DFT results

- V3SeI3Br4 (No. 1): r²SCAN+U+rVV10 Js 0.22 T
- FePt (No. 51): r²SCAN Js 1.51 T, spin polarization of the density of states at the Fermi level -51 %; vs expt.: FePt (L1_0, P4/mmm): saturation magnetisation = 1.433 T (298 K)
- Ac2MgCrO6 (No. 14): r²SCAN+U Js 0.19 T
- Cs3MoCl6 (No. 163): r²SCAN+U+rVV10 Js 0.088 T